{"compound": "Pca21 zirconia (100)/P63mc zinc oxide (10-10) interface, fit 2", "method": "r2SCAN+rVV10", "work of separation W_sep [J m-2]": 1.70, "shortest nearest-neighbor distance across the interface [Å]": 1.96, "interface dipole barrier [eV]": 0.330}
{"compound": "P-3m1 Li2CeP2 (10-11)/Pnnm tetraindium triselenide (100) interface", "method": "r2SCAN+rVV10", "work of separation W_sep [J m-2]": 0.829, "shortest nearest-neighbor distance across the interface [Å]": 2.50, "interface dipole barrier [eV]": -1.32}